DFT results

Q: What does r²SCAN0 give for fluorite europous fluoride?
A: The spin magnetic moment μS on the europium atom is 6.84 μ_B.

Q: What does AM05 give for orthorhombic EuLiPSe4 (space group Ama2)?
A: The spin magnetic moment μS on the europium atom is 6.73 μ_B.

Q: What does vdW-DF3-opt2 give for monoclinic EuKSiS4 (space group P21)?
A: The spin magnetic moment μS on the europium atom is 6.38 μ_B.

Q: What does PBE give for tetragonal EuLi2GeS4 (space group I-42m)?
A: The spin magnetic moment μS on the europium atom is 6.80 μ_B.

Q: What does PBEsol give for cubic europium(II) titanate (space group Pm-3m)?
A: The spin magnetic moment μS on the europium atom is 6.58 μ_B.

Q: What does LDA give for rock-salt EuSe (space group Fm-3m)?
A: The spin magnetic moment μS on the europium atom is 6.69 μ_B.
In experiments on EuSe (Fm-3m), the ordered moment is 6.96 μB (NaCl type, for Eu, extrapolated to 0 K).

Q: What does RPBE give for tetragonal IrEuGe3 (space group I4mm)?
A: The spin magnetic moment μS on the europium atom is 6.72 μ_B.

Task: estimate the vdW-DF-cx result for cubic trieuropium tetrasulfide (space group I-43d).
Answer: spin magnetic moment μS on the europium atom 6.42 μ_B

Task: estimate the AM05 result for EuCdGeSe4 (space group Ama2).
Answer: spin magnetic moment μS on the europium atom 6.75 μ_B

Q: What does r²SCAN+U give for EuIG (EuIG)?
A: The spin magnetic moment μS on the europium atom is 6.00 μ_B and the spin magnetic moment μS on the iron atom is 3.97 μ_B.

Task: estimate the HSEsol result for tetragonal ZnEu2Ge2OS6 (space group P-421m).
Answer: spin magnetic moment μS on the europium atom 6.86 μ_B

Q: What does HSEsol give for tetragonal Ir2EuSi2 (space group I4/mmm)?
A: The spin magnetic moment μS on the europium atom is 6.83 μ_B.